Computed values

cobalt tantalate (P321, #150); r²SCAN+U; opposite-spin valence band edge below the VBM 0.01 eV; E_CBM(opposite spin) − E_CBM 0.01 eV